First-principles data

CrIr₃ (Pm3̄m) by LAK => density of states N(E) averaged over approximately E_F ± 0.2 eV 0.633 states/eV per atom, average band velocity magnitude at E_F 6.068 10⁵ m/s, electron spin polarization in an energy window around E_F 43.32 %, largest on-site spin moment 2.636 μB
GaAlAsSb (Pmm2), at 4.5 gigapascals by r²SCAN => volume 24 A^3/atom
Mg₃RhAg₂ (P4/mmm) by PET-MAD-S 1.6 (machine-learned potential) => formation energy per atom -0.3 eV/atom
LaCuGaAl₂ (Imm2), fixed LaPdGaAl₂ cell by PBEsol => density of states N(E) averaged over approximately E_F ± 0.2 eV 0.296 states/eV per atom, Drude plasma energy ħω_p averaged over directions 4.276 eV, ρ_0λ averaged over transport directions 19.78 10⁻¹⁶ Ω m²
Zr4AgZn (P4/mmm) by MACE-MPA-0 (machine-learned potential) (remark: without LO-TO splitting) => highest phonon wavenumber at q = 0 (without LO–TO splitting) 187 cm^-1
Mn₂InB₂ (Cmmm) by HSE06 => formation energy per atom 0.5 eV/atom
Ba₄Si₃GeO₁₂ (P1) by PBEsol => static dielectric constant 13
Ba₂ZrSnO₆ (Fm3̄m) by HSE06 => volume 14 A^3/atom